- cubic Co(111) slab (space group Fm-3m), d_slab = 10.2 Å: DFT (PBE) average nearest-neighbour interatomic distance 2.447 Å, film thickness t from the outermost nuclear positions 8.039 Å, minimum nearest-neighbour distance 2.437 Å
- VNbO4 (space group I-4m2), (100) surface, 5.8 Å film: DFT (PBEsol) average nearest-neighbour interatomic distance 1.882 Å, film thickness t from the outermost nuclear positions 4.869 Å, minimum nearest-neighbour distance 1.751 Å
- CuZnO2 (space group P3m1), (11-20) surface, 8.0 Å film: DFT (PBEsol) average nearest-neighbour interatomic distance 1.892 Å, film thickness t from the outermost nuclear positions 6.512 Å, minimum nearest-neighbour distance 1.821 Å
- tetragonal LuNi4As2(001) slab (space group P42/mnm), d_slab = 5.6 Å: DFT (PBEsol) average nearest-neighbour interatomic distance 2.375 Å, film thickness t from the outermost nuclear positions 4.026 Å, minimum nearest-neighbour distance 2.268 Å
- trigonal InGaAsSb(11-20) slab (space group P3m1), d_slab = 8.6 Å: DFT (PBEsol) average nearest-neighbour interatomic distance 2.530 Å, film thickness t from the outermost nuclear positions 7.018 Å, minimum nearest-neighbour distance 2.404 Å
- tetragonal CdCl2 (space group P-4m2), sheet, 2-layer slab: PBE+D3(BJ) average nearest-neighbour interatomic distance 2.497 Å
- trigonal InAlPAs(11-20) slab (space group P3m1), d_slab = 10.3 Å: DFT (PBE) average nearest-neighbour interatomic distance 2.455 Å, film thickness t from the outermost nuclear positions 9.084 Å, minimum nearest-neighbour distance 2.336 Å
- monoclinic AlNbO4 (space group C2/m), (100) surface, 11.6 Å film: DFT (PBEsol) average nearest-neighbour interatomic distance 1.861 Å, film thickness t from the outermost nuclear positions 10.18 Å, minimum nearest-neighbour distance 1.782 Å
- tetragonal Al3P2As(100) slab (space group I-4m2), d_slab = 5.9 Å: DFT (PBE) average nearest-neighbour interatomic distance 2.383 Å, film thickness t from the outermost nuclear positions 4.507 Å, minimum nearest-neighbour distance 2.349 Å
- trigonal AgSb2AlSe5 (space group P3m1), sheet, 2-layer slab: rev-vdW-DF2 average nearest-neighbour interatomic distance 2.729 Å, thickness excluding van der Waals radii 29.08 Å, average layer spacing d_avg 15.84 Å
- Ni2TlS2, (101) film, about 7 Å thick, with Se for the outermost S: DFT (PBEsol) average nearest-neighbour interatomic distance 2.341 Å, thickness excluding van der Waals radii 6.191 Å, dNN between a substituted site and the rest of the film 2.249 Å
- monoclinic PtPdSi2(001) slab (space group P21/m), d_slab = 12.1 Å: DFT (PBE) average nearest-neighbour interatomic distance 2.440 Å, film thickness t from the outermost nuclear positions 11.02 Å, minimum nearest-neighbour distance 2.408 Å
- monoclinic ordered CoGe0.5Si0.5(001) slab (space group P21), d_slab = 4.5 Å: DFT (PBEsol) average nearest-neighbour interatomic distance 2.268 Å, film thickness t from the outermost nuclear positions 3.673 Å, minimum nearest-neighbour distance 2.201 Å
- hexagonal ordered Sn0.5Si0.5C(11-20) slab (space group P63mc), d_slab = 8.4 Å: DFT (PBE) average nearest-neighbour interatomic distance 1.921 Å, film thickness t from the outermost nuclear positions 6.943 Å, minimum nearest-neighbour distance 1.787 Å
- monoclinic NbW3S5Se3 (space group Cm), sheet, 1L nanosheet: PBE+D3(BJ) average nearest-neighbour interatomic distance 2.450 Å, thickness excluding van der Waals radii 3.481 Å, unit-cell edge length a 3.245 Å, cell parameter along the b axis 11.26 Å
- trigonal CuInO2(11-20) slab (space group P3m1), d_slab = 5.1 Å: DFT (PBEsol) average nearest-neighbour interatomic distance 1.988 Å, film thickness t from the outermost nuclear positions 3.615 Å, minimum nearest-neighbour distance 1.883 Å
- tetragonal SrCaTi2O6(100) slab (space group I-42m), d_slab = 8.1 Å: DFT (PBEsol) average nearest-neighbour interatomic distance 1.980 Å, film thickness t from the outermost nuclear positions 7.316 Å, minimum nearest-neighbour distance 1.759 Å
- wurtzite InP(10-10) slab, d_slab = 10.9 Å: DFT (PBE) average nearest-neighbour interatomic distance 2.537 Å, film thickness t from the outermost nuclear positions 9.039 Å, minimum nearest-neighbour distance 2.473 Å
- MnNiAlSi (space group F-43m), (110) surface, 8.0 Å film: DFT (PBE) average nearest-neighbour interatomic distance 2.408 Å, film thickness t from the outermost nuclear positions 6.609 Å, minimum nearest-neighbour distance 2.341 Å
- cubic ScCoTe(110) slab (space group F-43m), d_slab = 8.6 Å: DFT (PBE) average nearest-neighbour interatomic distance 2.505 Å, film thickness t from the outermost nuclear positions 6.706 Å, minimum nearest-neighbour distance 2.381 Å
- monoclinic MgCu2TiO4(010) slab (space group C2/m), d_slab = 6.1 Å: DFT (PBE) average nearest-neighbour interatomic distance 1.868 Å, film thickness t from the outermost nuclear positions 4.832 Å, minimum nearest-neighbour distance 1.834 Å
- orthorhombic NiSb2(001) slab (space group Pnnm), d_slab = 9.7 Å: DFT (PBE) average nearest-neighbour interatomic distance 2.491 Å, film thickness t from the outermost nuclear positions 7.652 Å, minimum nearest-neighbour distance 2.447 Å
- wurtzite MgO (space group P63mc), (10-10) surface, 5.7 Å film: DFT (PBEsol) average nearest-neighbour interatomic distance 1.898 Å, film thickness t from the outermost nuclear positions 3.671 Å, minimum nearest-neighbour distance 1.886 Å
- SiO2, (001) film, approx. thickness 7 Å, Se instead of the outermost O: DFT (PBE) average nearest-neighbour interatomic distance 1.700 Å, thickness excluding van der Waals radii 8.132 Å, dNN between a substituted site and the rest of the film 2.083 Å